intermediate of the gas-phase reaction Hf(CH3O)3Cp + cyclo[NHSiH2NHSiH2] → Hf(NHSiH2NHSiH2OCH3)(CH3O)2Cp, singlet, with both the old and the new bonds, off the path; second reactant: a molecular model of a silazane ring of two Si; surface modeled: silicon nitride; ωB97X-D3(BJ); length of the Hf–O bond that is cleaved in the reaction: 2.25 Å; Hf-O Mayer bond order (bond broken by the reaction): 0.34; length of the Si–N bond that is cleaved in the reaction: 2.10 Å; Si-N Mayer bond order (bond broken by the reaction): 0.55; Hf–N distance (bond formed in the reaction): 2.21 Å; Mayer bond order of the Hf–N bond formed in the reaction: 0.62